DFT results

clean Ru(0001), tetrakis(dimethylamido)hafnium adsorbed on a full inhibitor layer of pivalic acid (bound by tBuCOOH → C5H9O2* + ½ H2; 3.8 per nm²), less one molecule per cell,, surface cell area 1.57 nm² | optB88-vdW//r²SCAN+rVV10 (remark: not checked against measurements) | molecular adsorption energy (negative if bound): -1.27 eV
germanium [#227], Li_i at the 90° Shockley partial, Burgers vector 1/6⟨112⟩, line along ⟨110⟩, glide plane (111), core structure: glide set, with the double-period reconstruction, one defect per 16.1 Å of line | HSE06 on r²SCAN geometries (remark: the same calculation in r2SCAN missed its lab check in Si; an electronic state is unsure) | binding energy to the dislocation (positive if they attract, charge +1): 0.25 eV
unsupported c-ZrO2(111) film (P-43m, 4 cation layers), uncovered surfaces, symmetry kept fixed | one-shot HSE06 on r²SCAN+rVV10 orbitals and geometries (remark: not checked against measurements; keeps its phase only while its symmetry is held) | surface energy (mean of both faces): 1.09 J/m2 | energy relative to the bulk monoclinic (P21/c) phase: 508.9 meV per cation
LuRu [Pm-3m], r2SCAN structure | LAK + Boltzmann transport with a constant relaxation time (remark: the same calculation in r2SCAN missed its lab check on Hall coefficients for a constant mean free path) | ordinary weak-field Hall coefficient at 295 K (negative if electron-like): 0.568 ×10⁻¹⁰ m³/C
bare Si(100), with buckled dimers (p(2×2)), C atom (bonded to 2 F and C, and to Si of the surface; one of 2 alike) of intact adsorbed hexafluorobutadiene, coverage 0.85 per nm² | PBEsol ΔSCF on r²SCAN+rVV10 geometries (remark: not checked against measurements) | core-level C 1s binding-energy shift (relative to C bonded to 2 F and C in gaseous C4F6): -2.96 eV
IGZO [#10], Ag_Ga, Ga and Zn ordered in rows, charge -2, atom: O with 1 Ga at 1.81 Å, 2 Zn at 1.90 to 2.05 Å and 1 Ag at 2.29 Å, 2.3 Å from the defect | DFT (r2SCAN) | Bader charge of O (ground state): -1.27 e | change in the Bader charge of O (from the perfect crystal): 0.03 e
GaN(0001) with H2O adsorbed on a quarter of the first-layer Ga atoms and OH on all the others, Cl atom (in Cl3Hf; bonded to Hf; accepting an H bond from O; one of 3 alike) of the adsorbed product of the step O-H* + HfCl4 → O-HfCl3* + HCl, 0.95 nm⁻² coverage | HSE06 ΔSCF on r²SCAN+rVV10 geometries (remark: not checked against measurements; the slab has an unscreened polarization field; the surface is metastable, as it has a lower form; the product may have lower forms) | core-level Cl 2p3/2 binding-energy shift (relative to Cl bonded to Hf in gaseous HfCl4): -2.75 eV
initially bare NiAl(110), after adsorbing 8.7 H per nm², reaction H(g) → H(surface), 0.92 nm² cell | rev-vdW-DF2//r²SCAN+rVV10 (remark: r2SCAN+rVV10 missed its lab check) | mean reaction energy (from zero up to this coverage): -2.66 eV
CH3I on Ni-terminated δ-Ni2Si(100), indexed with b < a < c | rev-vdW-DF2 | zero-point energy change on adsorption: 0.02 eV | net Bader charge on the adsorbate: 0.17 e | work function change on adsorption (one adsorbate per 1.05 nm²): -0.86 eV | highest harmonic wavenumber of the adsorbate: 3108 cm-1
gallium(III) phosphide, O_P–N_P pair, energetically preferred configuration in each charge state | DFT (r2SCAN) (remark: not checked against measurements) | relaxation volume (charge -1, Fermi level at the valence band top): -35.3 Å³ | relaxation volume (charge -1, Fermi level at the conduction band bottom): -32.2 Å³ | slope of the formation energy with tensile biaxial strain in the (001) plane (charge -1, Fermi level at the valence band top, minimum over orientations): 162 meV/% | slope of the formation energy with tensile biaxial strain in the (001) plane (charge -1, Fermi level at the valence band top, maximum over orientations): 328 meV/% | slope of the formation energy with tensile strain under uniaxial stress along [110] (charge -1, Fermi level at the valence band top, minimum over orientations): 20 meV/% | slope of the formation energy with tensile strain under uniaxial stress along [110] (charge -1, Fermi level at the valence band top, maximum over orientations): 159 meV/%
hydroxylated (0001) surface of α-Al2O3 with a bridging OH density of 15.3 nm⁻², C atom (in C5H5Mg; bonded to H, 2 C and Mg; one of 5 alike) of the adsorbed product of the step O-H* + MgCp2 → O-Mg(C5H5)* + CpH, 0.73 nm⁻² coverage | r²SCAN on r²SCAN+rVV10 geometries (remark: the product may have lower forms) | Bader charge of C (ground state): -0.14 e | Bader charge of C (with the core hole, counting its charge): -1.26 e | adsorbate's gain of Bader electrons with the core hole (which overstates the charge transfer): 0.09
rock-salt yttrium monosulfide [#225], r2SCAN-optimized geometry | HSE06 + Boltzmann transport with a constant mean free path (remark: not checked against measurements) | transverse orbital magnetoresistance Δρ/ρ (averaged over three axes, with field times mean free path at 100 T nm): 0.51 % | transverse orbital magnetoresistance Δρ/ρ (averaged over three axes, with field times mean free path at 1000 T nm): 9.3 % | longitudinal orbital magnetoresistance Δρ/ρ (averaged over three axes, with field times mean free path at 100 T nm): 0.30 % | longitudinal orbital magnetoresistance Δρ/ρ (averaged over three axes, with field times mean free path at 1000 T nm): 2.3 %